Simulation summary

Compound; Case; Method; Remark; Si–Cl separation at the saddle point for the bond that forms [Å]; H–Si separation at the saddle point for the bond that forms [Å]; d_TS(Cl–Si) of the bond cleaved in the reaction [Å]; d_TS(Si–H) of the bond cleaved in the reaction [Å]; Lower bound on the imaginary frequency along the reaction coordinate at the transition state [1/cm]; Zero-point correction to the TS energy referenced to the separated reactants [eV]
(2×1)-reconstructed Si0.5Ge0.5(100) with each dimer atom capped by one Cl; reaction Cl* + Si2H6 → H* + SiH2(SiH3)Cl, in-plane cell area 1.22 nm²; r2SCAN+rVV10; one random arrangement of the alloy; 2.53; 1.61; 2.34; 1.74; 316; 0.02